Relaxed structures from a DFT study of Ti at the coincidence interface of Ir(111) with N-terminated TiN(111)

They can include metastable forms and reference structures, such as a clean host or a free molecule. Learned potentials proposed many of the starting structures, and made any amorphous part.

A slab (Ir93N52Ti40), relaxed in r2SCAN with the first 42 atoms held:
185
Lattice="10.8748 0 0 -5.4374 9.4178 0 0 0 32.82" pbc="T T F"
Ti 7.55 0.943 12.436
Ti 2.505 2.425 12.401
Ti 5.468 3.04 12.425
Ti 3.389 5.272 12.439
Ti 1.255 7.512 12.445
Ti 4.16 8.182 12.442
Ti -3.866 8.955 12.449
Ti 4.538 0.226 12.466
Ti -0.409 1.743 12.467
Ti 8.428 3.881 12.514
Ti 0.479 4.67 12.451
Ti 6.262 5.952 12.511
Ti -1.74 6.808 12.533
N 2.851 0.74 13.329
N 0.884 2.955 13.33
N 3.794 3.553 13.324
N 10.812 0.065 13.394
N 5.825 1.366 13.387
N 6.695 4.219 13.409
N -1.159 5.136 13.415
N 1.765 5.807 13.392
N 4.616 6.474 13.442
N -3.465 7.292 13.416
N -0.461 7.974 13.44
N 8.801 2.199 13.454
N 2.506 8.688 13.609
Ir -0.15 0.739 15.307
Ir 2.589 0.84 15.314
Ir 7.947 0.832 15.347
Ir 5.299 0.951 15.302
Ir -1.645 3.09 15.284
Ir 1.109 3.146 15.314
Ir 3.842 3.274 15.309
Ir 6.533 3.368 15.304
Ir -0.319 5.431 15.304
Ir 2.393 5.567 15.305
Ir 5.172 5.687 15.282
Ir -4.112 7.881 15.308
Ir -1.414 7.909 15.284
Ir 1.184 7.924 15.351
Ir 3.858 7.929 15.352
Ir -2.922 5.562 15.462
Ti 4.19 1.922 5.41
N 3.018 0.802 6.389
N 5.744 1.472 6.386
N 3.803 3.497 6.385
N 0.016 0.011 6.496
N 8.751 2.175 6.494
N 0.833 2.894 6.484
N 6.698 4.345 6.495
N -1.255 5.069 6.498
N 1.689 5.761 6.488
N 4.615 6.495 6.497
N -3.325 7.263 6.499
N -0.416 7.958 6.495
N 2.491 8.693 6.493
Ti 9.194 0.484 7.261
Ti 1.24 1.222 7.257
Ti 7.102 2.676 7.269
Ti -0.864 3.378 7.271
Ti 2.079 4.084 7.253
Ti 5.045 4.843 7.272
Ti -2.911 5.567 7.28
Ti 0.015 6.244 7.272
Ti 2.935 6.992 7.259
Ti 5.87 7.735 7.269
Ti -2.065 8.431 7.274
Ti 0.836 9.138 7.274
Ti 4.189 1.921 7.806
N -0.422 1.687 8.739
N 0.417 4.598 8.746
N 3.359 5.289 8.742
N 1.263 7.481 8.741
N 4.603 0.205 8.773
N 7.514 0.961 8.753
N 2.487 2.418 8.765
N 5.465 3.143 8.774
N 8.376 3.862 8.757
N 6.277 6.033 8.758
N -1.686 6.756 8.764
N 4.182 8.205 8.752
N -3.755 8.936 8.755
Ti 10.833 0.019 9.91
Ti 8.784 2.164 9.928
Ti 0.871 2.905 9.871
Ti 3.773 3.66 9.944
Ti 6.674 4.292 9.913
Ti -1.253 5.075 9.927
Ti 1.695 5.833 9.905
Ti 4.611 6.546 9.923
Ti -3.376 7.216 9.933
Ti -0.426 7.986 9.92
Ti 2.519 8.683 9.916
Ti 2.891 0.674 9.952
Ti 5.893 1.394 9.972
N 9.199 0.478 11.133
N 1.223 1.212 11.095
N 4.181 1.91 11.102
N 7.132 2.638 11.133
N -0.853 3.389 11.108
N 2.092 4.119 11.09
N 5.035 4.836 11.121
N -2.918 5.559 11.149
N 0.018 6.275 11.117
N 2.93 7.009 11.129
N 5.836 7.727 11.119
N -2.105 8.427 11.132
N 0.85 9.15 11.152
Ir 1.196 0.067 17.503
Ir 3.901 0.079 17.517
Ir 6.59 0.082 17.528
Ir 9.326 0.064 17.526
Ir -0.204 2.393 17.505
Ir 2.517 2.421 17.495
Ir 7.919 2.409 17.498
Ir 5.213 2.456 17.502
Ir -1.571 4.727 17.541
Ir 1.134 4.745 17.504
Ir 3.848 4.79 17.509
Ir 6.552 4.806 17.538
Ir -2.876 7.148 17.546
Ir -0.175 7.113 17.513
Ir 2.506 7.117 17.531
Ir 5.237 7.162 17.498
Ir 1.156 1.636 19.725
Ir 3.873 1.646 19.742
Ir 6.591 1.645 19.716
Ir 9.309 1.632 19.722
Ir -0.21 3.986 19.728
Ir 2.51 3.987 19.735
Ir 5.234 3.996 19.744
Ir 7.948 3.988 19.732
Ir -1.568 6.342 19.748
Ir 1.158 6.338 19.734
Ir 6.588 6.345 19.732
Ir 3.871 6.35 19.733
Ir -2.92 8.692 19.74
Ir -0.189 8.707 19.741
Ir 2.519 8.698 19.721
Ir 5.239 8.7 19.713
Ir -0.21 0.852 21.95
Ir -4.277 7.92 21.947
Ir 2.512 0.86 21.963
Ir 5.243 0.852 21.958
Ir 7.955 0.851 21.954
Ir -1.569 3.202 21.957
Ir 1.163 3.204 21.955
Ir 3.874 3.2 21.971
Ir 6.58 3.211 21.953
Ir -0.2 5.548 21.962
Ir -2.922 5.559 21.962
Ir 2.514 5.568 21.967
Ir 5.235 5.563 21.972
Ir -1.564 7.91 21.976
Ir 1.165 7.919 21.963
Ir 3.878 7.908 21.952
Ir 1.133 0.065 24.146
Ir 3.891 0.069 24.145
Ir 1.175 4.784 24.147
Ir -2.926 7.13 24.139
Ir -0.192 7.14 24.143
Ir 6.608 0.077 24.16
Ir 9.312 0.072 24.175
Ir -0.237 2.404 24.189
Ir 2.531 2.43 24.16
Ir 7.952 2.42 24.179
Ir 5.228 2.465 24.197
Ir -1.579 4.757 24.152
Ir 3.879 4.78 24.199
Ir 6.541 4.772 24.197
Ir 2.55 7.107 24.192
Ir 5.206 7.092 24.19
Ir 1.175 1.6 26.299
Ir 3.845 1.604 26.306
Ir 6.617 1.667 26.286
Ir 2.386 3.916 26.294
Ir -0.227 4.028 26.299
Ir 7.924 3.958 26.289
Ir -1.55 6.345 26.324
Ir 1.113 6.336 26.303
Ir 6.707 6.415 26.292
Ir -2.915 8.71 26.327
Ir -0.168 8.719 26.328
Ir 2.555 8.705 26.285
Ir 5.191 8.693 26.289

A slab (Ir92N52Ti40), relaxed in r2SCAN with the first 42 atoms held:
184
Lattice="10.8748 0 0 -5.4374 9.4178 0 0 0 32.82" pbc="T T F"
Ti 7.55 0.943 12.436
Ti 2.505 2.425 12.401
Ti 5.468 3.04 12.425
Ti 3.389 5.272 12.439
Ti 1.255 7.512 12.445
Ti 4.16 8.182 12.442
Ti -3.866 8.955 12.449
Ti 4.538 0.226 12.466
Ti -0.409 1.743 12.467
Ti 8.428 3.881 12.514
Ti 0.479 4.67 12.451
Ti 6.262 5.952 12.511
Ti -1.74 6.808 12.533
N 2.851 0.74 13.329
N 0.884 2.955 13.33
N 3.794 3.553 13.324
N 10.812 0.065 13.394
N 5.825 1.366 13.387
N 6.695 4.219 13.409
N -1.159 5.136 13.415
N 1.765 5.807 13.392
N 4.616 6.474 13.442
N -3.465 7.292 13.416
N -0.461 7.974 13.44
N 8.801 2.199 13.454
N 2.506 8.688 13.609
Ir -0.15 0.739 15.307
Ir 2.589 0.84 15.314
Ir 7.947 0.832 15.347
Ir 5.299 0.951 15.302
Ir -1.645 3.09 15.284
Ir 1.109 3.146 15.314
Ir 3.842 3.274 15.309
Ir 6.533 3.368 15.304
Ir -0.319 5.431 15.304
Ir 2.393 5.567 15.305
Ir 5.172 5.687 15.282
Ir -4.112 7.881 15.308
Ir -1.414 7.909 15.284
Ir 1.184 7.924 15.351
Ir 3.858 7.929 15.352
Ir -2.922 5.562 15.462
N 2.925 0.716 6.503
N 5.858 1.443 6.51
N 8.781 2.174 6.516
N 0.832 2.898 6.504
N 3.768 3.619 6.501
N 6.696 4.344 6.516
N -1.258 5.071 6.519
N 1.672 5.795 6.511
N 4.605 6.518 6.514
N -3.347 7.238 6.518
N -0.421 7.961 6.517
N 2.509 8.69 6.512
N 5.435 9.414 6.512
Ti 1.254 1.207 7.239
Ti 4.18 1.926 7.234
Ti 2.093 4.101 7.236
Ti 5.021 4.828 7.249
Ti 9.198 0.483 7.252
Ti 7.104 2.654 7.256
Ti -0.841 3.379 7.256
Ti -2.928 5.551 7.267
Ti 0.001 6.269 7.261
Ti 2.932 7 7.25
Ti 5.86 7.729 7.259
Ti -2.091 8.445 7.256
Ti 0.835 9.168 7.252
N 4.594 0.233 8.787
N 7.53 0.961 8.792
N -0.42 1.693 8.787
N 2.508 2.411 8.778
N 5.445 3.137 8.788
N 8.366 3.868 8.808
N 0.41 4.591 8.793
N 3.35 5.306 8.783
N 6.281 6.03 8.807
N -1.681 6.755 8.811
N 1.252 7.484 8.794
N 4.181 8.206 8.792
N -3.766 8.923 8.794
Ti 10.839 0.027 9.909
Ti 2.92 0.706 9.874
Ti 5.849 1.399 9.902
Ti 8.75 2.166 9.926
Ti 0.819 2.911 9.877
Ti 3.781 3.62 9.864
Ti 6.695 4.333 9.917
Ti -1.252 5.077 9.927
Ti 1.712 5.805 9.906
Ti 4.617 6.544 9.922
Ti -3.357 7.245 9.925
Ti -0.401 7.939 9.932
Ti 2.511 8.685 9.914
N 9.194 0.479 11.139
N 1.239 1.211 11.084
N 4.182 1.914 11.078
N 7.116 2.635 11.123
N -0.839 3.385 11.118
N 2.102 4.109 11.08
N 5.027 4.821 11.108
N 0.012 6.287 11.129
N 2.932 7.006 11.136
N 5.837 7.729 11.127
N -2.102 8.446 11.119
N 0.84 9.166 11.138
N -2.93 5.551 11.159
Ir 1.195 0.067 17.499
Ir 3.901 0.078 17.514
Ir 6.59 0.081 17.529
Ir 9.327 0.066 17.527
Ir -0.204 2.393 17.501
Ir 2.516 2.42 17.5
Ir 7.919 2.409 17.499
Ir 5.213 2.454 17.499
Ir -1.568 4.729 17.546
Ir 1.135 4.746 17.501
Ir 3.849 4.79 17.505
Ir 6.553 4.804 17.544
Ir -0.173 7.114 17.514
Ir 2.508 7.117 17.533
Ir 5.237 7.163 17.501
Ir -2.876 7.151 17.552
Ir 1.159 1.639 19.729
Ir 3.87 1.648 19.744
Ir 6.588 1.646 19.718
Ir 9.311 1.633 19.723
Ir -0.215 3.989 19.715
Ir 2.51 3.984 19.738
Ir 5.24 4 19.726
Ir 7.949 3.989 19.733
Ir -1.566 6.343 19.75
Ir 1.16 6.335 19.735
Ir 3.873 6.349 19.733
Ir 6.59 6.347 19.733
Ir -2.918 8.69 19.728
Ir -0.19 8.709 19.744
Ir 2.519 8.698 19.723
Ir 5.242 8.702 19.715
Ir -4.273 7.924 21.95
Ir -0.2 0.857 21.952
Ir 2.513 0.866 21.97
Ir 5.231 0.859 21.965
Ir 7.955 0.855 21.956
Ir -1.569 3.204 21.954
Ir 1.164 3.198 21.966
Ir 3.868 3.201 21.985
Ir 6.576 3.211 21.956
Ir -0.196 5.548 21.966
Ir -2.923 5.559 21.963
Ir 2.517 5.556 21.967
Ir 5.24 5.563 21.967
Ir -1.56 7.912 21.98
Ir 1.163 7.915 21.967
Ir 3.883 7.91 21.956
Ir -1.577 4.757 24.145
Ir -2.925 7.131 24.134
Ir -0.188 7.137 24.143
Ir 1.145 0.087 24.15
Ir 3.88 0.079 24.156
Ir 6.601 0.081 24.158
Ir 9.317 0.074 24.174
Ir -0.239 2.408 24.184
Ti 2.522 2.414 24.227
Ir 7.953 2.416 24.184
Ir 5.21 2.458 24.192
Ir 1.195 4.75 24.15
Ir 3.882 4.783 24.18
Ir 6.534 4.766 24.196
Ir 2.555 7.098 24.191
Ir 5.205 7.087 24.197
Ir 1.178 1.61 26.296
Ir 3.838 1.609 26.312
Ir 6.625 1.665 26.281
Ir 2.406 3.909 26.291
Ir -0.206 4.021 26.287
Ir 7.931 3.961 26.284
Ir -1.539 6.344 26.314
Ir 1.115 6.349 26.292
Ir 6.716 6.412 26.286
Ir -2.913 8.719 26.325
Ir -0.172 8.707 26.326
Ir 2.548 8.702 26.275
Ir 5.19 8.658 26.281

A slab (Ir92N52Ti40), relaxed in r2SCAN with the first 42 atoms held:
184
Lattice="10.8748 0 0 -5.4374 9.4178 0 0 0 32.82" pbc="T T F"
Ti 7.55 0.943 12.436
Ti 2.505 2.425 12.401
Ti 5.468 3.04 12.425
Ti 3.389 5.272 12.439
Ti 1.255 7.512 12.445
Ti 4.16 8.182 12.442
Ti -3.866 8.955 12.449
Ti 4.538 0.226 12.466
Ti -0.409 1.743 12.467
Ti 8.428 3.881 12.514
Ti 0.479 4.67 12.451
Ti 6.262 5.952 12.511
Ti -1.74 6.808 12.533
N 2.851 0.74 13.329
N 0.884 2.955 13.33
N 3.794 3.553 13.324
N 10.812 0.065 13.394
N 5.825 1.366 13.387
N 6.695 4.219 13.409
N -1.159 5.136 13.415
N 1.765 5.807 13.392
N 4.616 6.474 13.442
N -3.465 7.292 13.416
N -0.461 7.974 13.44
N 8.801 2.199 13.454
N 2.506 8.688 13.609
Ir -0.15 0.739 15.307
Ir 2.589 0.84 15.314
Ir 7.947 0.832 15.347
Ir 5.299 0.951 15.302
Ir -1.645 3.09 15.284
Ir 1.109 3.146 15.314
Ir 3.842 3.274 15.309
Ir 6.533 3.368 15.304
Ir -0.319 5.431 15.304
Ir 2.393 5.567 15.305
Ir 5.172 5.687 15.282
Ir -4.112 7.881 15.308
Ir -1.414 7.909 15.284
Ir 1.184 7.924 15.351
Ir 3.858 7.929 15.352
Ir -2.922 5.562 15.462
N 2.925 0.715 6.503
N 5.857 1.442 6.509
N 8.781 2.174 6.516
N 0.831 2.898 6.504
N 3.767 3.619 6.5
N 6.696 4.344 6.516
N -1.258 5.071 6.519
N 1.671 5.795 6.51
N 4.605 6.518 6.514
N -3.348 7.238 6.519
N -0.422 7.961 6.517
N 2.509 8.69 6.511
N 5.434 9.413 6.511
Ti 1.253 1.207 7.239
Ti 4.18 1.926 7.234
Ti 2.092 4.101 7.235
Ti 5.021 4.828 7.249
Ti 2.931 7 7.25
Ti 9.198 0.482 7.251
Ti 7.104 2.654 7.256
Ti -0.841 3.379 7.255
Ti -2.929 5.551 7.267
Ti 0.001 6.269 7.261
Ti 5.859 7.729 7.259
Ti -2.091 8.445 7.256
Ti 0.834 9.168 7.251
N 4.594 0.233 8.787
N 7.529 0.962 8.792
N -0.42 1.693 8.787
N 2.508 2.411 8.777
N 5.444 3.137 8.788
N 8.366 3.868 8.808
N 0.41 4.591 8.793
N 3.35 5.306 8.782
N 6.28 6.03 8.806
N -1.682 6.755 8.811
N 1.252 7.483 8.793
N 4.182 8.206 8.791
N -3.766 8.924 8.794
Ti 10.839 0.026 9.908
Ti 2.919 0.706 9.874
Ti 5.849 1.399 9.902
Ti 8.75 2.167 9.926
Ti 0.819 2.911 9.878
Ti 3.782 3.62 9.864
Ti 6.695 4.334 9.918
Ti -1.252 5.077 9.927
Ti 1.712 5.805 9.904
Ti 4.616 6.544 9.922
Ti -3.357 7.244 9.926
Ti -0.401 7.939 9.932
Ti 2.51 8.685 9.914
N 9.194 0.479 11.139
N 1.24 1.211 11.084
N 4.182 1.914 11.078
N 7.116 2.635 11.123
N -0.839 3.385 11.118
N 2.102 4.109 11.08
N 5.027 4.821 11.108
N 0.012 6.287 11.13
N 2.931 7.006 11.136
N 5.836 7.729 11.127
N -2.101 8.446 11.119
N 0.84 9.166 11.138
N -2.93 5.551 11.16
Ir 1.198 0.067 17.501
Ir 3.901 0.081 17.515
Ir 6.587 0.08 17.547
Ir 9.328 0.064 17.527
Ir -0.204 2.394 17.504
Ir 2.517 2.422 17.494
Ir 7.92 2.411 17.497
Ir 5.213 2.456 17.501
Ir -1.569 4.728 17.541
Ir 1.137 4.745 17.503
Ir 3.85 4.791 17.505
Ir 6.553 4.809 17.538
Ir -2.874 7.149 17.546
Ir -0.174 7.112 17.511
Ir 2.508 7.117 17.53
Ir 5.241 7.163 17.499
Ir 1.158 1.639 19.724
Ir 3.872 1.649 19.741
Ir 6.591 1.65 19.716
Ir 9.312 1.634 19.718
Ir -0.207 3.987 19.727
Ir 2.512 3.989 19.735
Ir 5.237 4.002 19.742
Ir 7.952 3.992 19.731
Ir -1.569 6.34 19.749
Ir 1.161 6.337 19.732
Ir 3.878 6.349 19.732
Ir 6.593 6.348 19.741
Ir -2.923 8.693 19.741
Ir -0.193 8.706 19.743
Ir 2.521 8.696 19.72
Ir 5.245 8.701 19.712
Ir 6.586 3.196 21.925
Ir -1.543 7.922 21.942
Ir 3.868 7.921 21.924
Ir -0.205 0.851 21.954
Ir 2.514 0.858 21.964
Ir 5.24 0.857 21.962
Ir 7.955 0.853 21.95
Ir -1.568 3.207 21.96
Ir 1.167 3.207 21.956
Ir 3.882 3.207 21.972
Ir -2.92 5.566 21.972
Ir -0.201 5.553 21.963
Ir 2.524 5.572 21.968
Ir 5.245 5.569 21.983
Ir -4.273 7.92 21.958
Ir 1.168 7.915 21.966
Ir 3.882 0.055 24.137
Ir 9.303 0.068 24.144
Ir 7.943 2.414 24.147
Ir 1.181 4.793 24.148
Ir -0.207 7.138 24.134
Ir 1.138 0.055 24.168
Ir 6.594 0.068 24.161
Ir -0.231 2.408 24.191
Ir 2.544 2.43 24.161
Ir 5.242 2.47 24.192
Ir -1.585 4.766 24.174
Ir 3.896 4.79 24.204
Ir 6.553 4.783 24.232
Ir -2.962 7.108 24.223
Ir 2.561 7.116 24.185
Ir 5.22 7.097 24.226
Ir 1.21 1.61 26.311
Ir 3.884 1.637 26.302
Ir 6.627 1.659 26.286
Ir 2.416 3.933 26.284
Ir 7.996 3.88 26.293
Ir -0.199 4.05 26.31
Ir -1.543 6.34 26.327
Ir 1.16 6.353 26.299
Ti 6.648 6.388 26.297
Ir -2.916 8.715 26.33
Ir -0.212 8.693 26.324
Ir 2.551 8.716 26.285
Ir 5.159 8.796 26.292

A slab (Ir92N52Ti39), relaxed in r2SCAN with the first 42 atoms held:
183
Lattice="10.8748 0 0 -5.4374 9.4178 0 0 0 32.82" pbc="T T F"
Ti 7.55 0.943 12.436
Ti 2.505 2.425 12.401
Ti 5.468 3.04 12.425
Ti 3.389 5.272 12.439
Ti 1.255 7.512 12.445
Ti 4.16 8.182 12.442
Ti -3.866 8.955 12.449
Ti 4.538 0.226 12.466
Ti -0.409 1.743 12.467
Ti 8.428 3.881 12.514
Ti 0.479 4.67 12.451
Ti 6.262 5.952 12.511
Ti -1.74 6.808 12.533
N 2.852 0.74 13.329
N 0.884 2.955 13.33
N 3.794 3.553 13.323
N 10.813 0.065 13.393
N 5.825 1.366 13.387
N 6.695 4.219 13.409
N -1.159 5.136 13.415
N 1.765 5.807 13.392
N 4.616 6.474 13.441
N -3.465 7.292 13.416
N -0.461 7.974 13.44
N 8.801 2.199 13.454
N 2.506 8.688 13.609
Ir -0.15 0.739 15.307
Ir 2.589 0.84 15.314
Ir 7.947 0.832 15.347
Ir 5.299 0.952 15.302
Ir -1.645 3.09 15.284
Ir 1.109 3.146 15.314
Ir 3.842 3.274 15.309
Ir 6.533 3.367 15.304
Ir -0.319 5.431 15.304
Ir 2.393 5.567 15.305
Ir 5.172 5.687 15.282
Ir -4.112 7.881 15.309
Ir -1.415 7.909 15.284
Ir 1.184 7.924 15.351
Ir 3.858 7.929 15.352
Ir -2.922 5.562 15.463
N 2.925 0.716 6.504
N 5.857 1.442 6.509
N 8.781 2.174 6.516
N 0.832 2.898 6.504
N 3.768 3.619 6.5
N 6.696 4.344 6.516
N -1.258 5.071 6.519
N 1.672 5.795 6.51
N 4.606 6.518 6.514
N -3.347 7.238 6.519
N -0.421 7.96 6.517
N 2.509 8.69 6.512
N 5.435 9.414 6.511
Ti 1.254 1.207 7.239
Ti 4.18 1.926 7.234
Ti 2.093 4.101 7.235
Ti 5.021 4.828 7.249
Ti 2.932 7 7.25
Ti 9.198 0.482 7.252
Ti 7.104 2.654 7.256
Ti -0.841 3.379 7.256
Ti -2.928 5.551 7.268
Ti 0.001 6.269 7.261
Ti 5.859 7.729 7.259
Ti -2.091 8.445 7.256
Ti 0.834 9.168 7.252
N 4.594 0.233 8.787
N 7.529 0.961 8.792
N -0.42 1.693 8.787
N 2.508 2.411 8.778
N 5.444 3.137 8.788
N 8.366 3.868 8.808
N 0.41 4.591 8.793
N 3.35 5.306 8.783
N 6.281 6.03 8.807
N -1.682 6.755 8.812
N 1.252 7.483 8.793
N 4.182 8.206 8.792
N -3.766 8.924 8.794
Ti 10.839 0.026 9.909
Ti 2.919 0.706 9.874
Ti 5.849 1.399 9.902
Ti 8.75 2.167 9.926
Ti 0.819 2.911 9.877
Ti 3.782 3.62 9.864
Ti 6.695 4.334 9.918
Ti -1.252 5.077 9.928
Ti 1.712 5.805 9.904
Ti 4.617 6.544 9.922
Ti -3.356 7.244 9.926
Ti -0.401 7.939 9.932
Ti 2.511 8.686 9.914
N 9.194 0.479 11.139
N 1.24 1.211 11.084
N 4.182 1.914 11.078
N 7.116 2.635 11.124
N -0.839 3.385 11.118
N 2.102 4.108 11.08
N 5.027 4.821 11.108
N 0.013 6.287 11.13
N 2.932 7.006 11.136
N 5.837 7.729 11.127
N -2.101 8.446 11.119
N 0.84 9.166 11.138
N -2.929 5.551 11.16
Ir 1.195 0.066 17.501
Ir 3.901 0.077 17.518
Ir 6.584 0.079 17.542
Ir 9.324 0.065 17.528
Ir -0.205 2.393 17.501
Ir 2.514 2.42 17.495
Ir 7.918 2.407 17.499
Ir 5.21 2.453 17.506
Ir -1.572 4.726 17.541
Ir 1.134 4.744 17.503
Ir 3.847 4.79 17.505
Ir 6.55 4.805 17.535
Ir -2.877 7.147 17.548
Ir -0.176 7.114 17.514
Ir 2.503 7.116 17.534
Ir 5.237 7.161 17.497
Ir 1.153 1.636 19.722
Ir 3.869 1.646 19.742
Ir 9.305 1.631 19.719
Ir 6.585 1.653 19.721
Ir -0.212 3.985 19.725
Ir 2.509 3.986 19.733
Ir 5.233 3.999 19.742
Ir 7.946 3.99 19.729
Ir -1.576 6.336 19.75
Ir 1.156 6.335 19.734
Ir 3.874 6.348 19.732
Ir 6.589 6.345 19.734
Ir -2.93 8.689 19.742
Ir 2.522 8.689 19.726
Ir 5.239 8.698 19.71
Ir -0.202 8.7 19.756
Ir 7.946 0.847 21.942
Ir -0.211 0.852 21.942
Ir -1.571 3.201 21.949
Ir 6.577 3.201 21.949
Ir 3.87 7.91 21.949
Ir 2.509 0.857 21.957
Ir 5.23 0.854 21.969
Ir 1.165 3.206 21.95
Ir 3.874 3.205 21.972
Ir -0.204 5.548 21.956
Ir -2.93 5.559 21.974
Ir 2.518 5.565 21.966
Ir 5.236 5.564 21.974
Ir -4.282 7.916 21.96
Ir -1.567 7.908 21.968
Ir 1.16 7.907 21.973
Ir 3.877 0.056 24.132
Ir 6.59 0.066 24.137
Ir 9.298 0.083 24.148
Ir 1.18 4.786 24.144
Ir -0.208 7.133 24.129
Ir 1.126 0.035 24.164
Ir -0.224 2.413 24.16
Ir 2.536 2.433 24.157
Ir 7.951 2.402 24.15
Ir 5.235 2.474 24.204
Ir -1.608 4.768 24.17
Ir 3.905 4.795 24.202
Ir 6.565 4.791 24.2
Ir -2.975 7.103 24.211
Ir 2.561 7.109 24.198
Ir 5.233 7.105 24.193
Ir 1.178 1.607 26.298
Ir 3.844 1.592 26.297
Ir 6.622 1.645 26.276
Ir 8.035 3.795 26.268
Ir 2.413 3.933 26.279
Ir -0.22 4.026 26.298
Ir 1.103 6.34 26.294
Ir -1.531 6.358 26.288
Ir -2.898 8.718 26.291
Ir -0.196 8.704 26.323
Ir 2.536 8.718 26.276
Ir 5.104 8.876 26.268

A slab (Ir92N52Ti40), relaxed in r2SCAN with the first 42 atoms held:
184
Lattice="10.8748 0 0 -5.4374 9.4178 0 0 0 32.82" pbc="T T F"
Ti 7.55 0.943 12.436
Ti 2.505 2.425 12.401
Ti 5.468 3.04 12.425
Ti 3.389 5.272 12.439
Ti 1.255 7.512 12.445
Ti 4.16 8.182 12.442
Ti -3.866 8.955 12.449
Ti 4.538 0.226 12.466
Ti -0.409 1.743 12.467
Ti 8.428 3.881 12.514
Ti 0.479 4.67 12.451
Ti 6.262 5.952 12.511
Ti -1.74 6.808 12.533
N 2.851 0.74 13.329
N 0.884 2.955 13.33
N 3.794 3.553 13.324
N 10.812 0.065 13.394
N 5.825 1.366 13.387
N 6.695 4.219 13.409
N -1.159 5.136 13.415
N 1.765 5.807 13.392
N 4.616 6.474 13.442
N -3.465 7.292 13.416
N -0.461 7.974 13.44
N 8.801 2.199 13.454
N 2.506 8.688 13.609
Ir -0.15 0.739 15.307
Ir 2.589 0.84 15.314
Ir 7.947 0.832 15.347
Ir 5.299 0.951 15.302
Ir -1.645 3.09 15.284
Ir 1.109 3.146 15.314
Ir 3.842 3.274 15.309
Ir 6.533 3.368 15.304
Ir -0.319 5.431 15.304
Ir 2.393 5.567 15.305
Ir 5.172 5.687 15.282
Ir -4.112 7.881 15.308
Ir -1.414 7.909 15.284
Ir 1.184 7.924 15.351
Ir 3.858 7.929 15.352
Ir -2.922 5.562 15.462
N 2.925 0.715 6.504
N 5.857 1.442 6.509
N 8.781 2.173 6.516
N 0.832 2.898 6.504
N 3.768 3.619 6.501
N 6.696 4.344 6.516
N -1.258 5.071 6.519
N 1.671 5.795 6.51
N 4.605 6.517 6.514
N -3.348 7.238 6.519
N -0.422 7.96 6.517
N 2.509 8.69 6.511
N 5.434 9.413 6.511
Ti 1.253 1.207 7.239
Ti 4.18 1.926 7.234
Ti 2.092 4.101 7.236
Ti 5.021 4.828 7.249
Ti 2.931 7 7.25
Ti 9.198 0.482 7.252
Ti 7.104 2.653 7.256
Ti -0.841 3.379 7.256
Ti -2.928 5.551 7.268
Ti 0.001 6.269 7.261
Ti 5.859 7.729 7.259
Ti -2.091 8.445 7.256
Ti 0.834 9.167 7.251
N 4.594 0.233 8.787
N 7.529 0.961 8.792
N -0.42 1.693 8.787
N 2.508 2.41 8.778
N 5.444 3.137 8.788
N 8.366 3.868 8.808
N 0.41 4.591 8.793
N 3.35 5.306 8.783
N 6.28 6.03 8.807
N -1.681 6.755 8.811
N 1.252 7.483 8.793
N 4.181 8.206 8.792
N -3.766 8.923 8.794
Ti 10.839 0.026 9.909
Ti 2.919 0.706 9.874
Ti 5.848 1.399 9.902
Ti 8.75 2.166 9.926
Ti 0.819 2.911 9.877
Ti 3.781 3.62 9.865
Ti 6.695 4.333 9.918
Ti -1.253 5.077 9.928
Ti 1.712 5.805 9.905
Ti 4.616 6.544 9.922
Ti -3.356 7.244 9.926
Ti -0.401 7.939 9.932
Ti 2.511 8.685 9.913
N 9.194 0.479 11.139
N 1.239 1.211 11.084
N 4.182 1.914 11.078
N 7.115 2.635 11.124
N -0.839 3.384 11.118
N 2.102 4.108 11.08
N 5.027 4.821 11.108
N 0.012 6.287 11.13
N 2.932 7.006 11.136
N 5.836 7.729 11.127
N -2.101 8.445 11.119
N 0.84 9.166 11.138
N -2.93 5.551 11.16
Ir 1.196 0.067 17.503
Ir 3.903 0.079 17.514
Ir 6.591 0.082 17.528
Ir 9.327 0.064 17.542
Ir -0.204 2.395 17.504
Ir 2.517 2.42 17.495
Ir 7.921 2.41 17.496
Ir 5.215 2.455 17.501
Ir -1.57 4.728 17.541
Ir 1.136 4.744 17.502
Ir 3.85 4.791 17.508
Ir 6.552 4.806 17.537
Ir -2.872 7.147 17.546
Ir -0.174 7.111 17.513
Ir 2.507 7.116 17.532
Ir 5.24 7.161 17.5
Ir 1.159 1.638 19.723
Ir 3.874 1.647 19.739
Ir 6.591 1.647 19.713
Ir 9.311 1.637 19.726
Ir -0.207 3.99 19.727
Ir 2.511 3.988 19.735
Ir 5.236 3.997 19.743
Ir 7.949 3.991 19.73
Ir 1.157 6.336 19.736
Ir 3.873 6.347 19.733
Ir 6.593 6.344 19.732
Ir -2.914 8.693 19.738
Ir -0.191 8.707 19.739
Ir 2.52 8.698 19.724
Ir 5.244 8.698 19.718
Ir -1.567 6.343 19.757
Ir -0.206 0.854 21.948
Ir -1.567 3.19 21.936
Ir -4.285 7.929 21.925
Ir 1.179 7.926 21.936
Ir 5.245 0.849 21.96
Ir 2.513 0.858 21.964
Ir 7.956 0.854 21.954
Ir 1.159 3.208 21.958
Ir 3.875 3.2 21.972
Ir 6.587 3.213 21.952
Ir -2.917 5.563 21.972
Ir -0.2 5.554 21.97
Ir 2.511 5.569 21.972
Ir 5.243 5.563 21.975
Ir -1.558 7.91 21.982
Ir 3.883 7.907 21.958
Ir 1.133 0.053 24.137
Ir 3.892 0.064 24.147
Ir 6.611 0.062 24.147
Ir 9.317 0.075 24.186
Ir -0.246 2.409 24.172
Ir 2.526 2.431 24.161
Ir 7.958 2.42 24.164
Ir 5.236 2.464 24.191
Ir -1.575 4.784 24.196
Ir 1.168 4.792 24.171
Ir 3.881 4.788 24.191
Ir 6.555 4.777 24.216
Ir -2.903 7.117 24.177
Ir -0.21 7.127 24.184
Ir 2.546 7.12 24.173
Ir 5.226 7.104 24.17
Ir 1.169 1.603 26.303
Ir 3.851 1.615 26.306
Ir 6.617 1.678 26.292
Ir 2.387 3.909 26.304
Ir 7.915 3.93 26.302
Ir -0.234 4.006 26.307
Ir 1.144 6.322 26.316
Ir 6.749 6.359 26.318
Ir -2.9 8.737 26.329
Ir -0.19 8.746 26.326
Ir 2.548 8.705 26.281
Ir 5.208 8.697 26.287
Ti -1.518 6.403 26.377
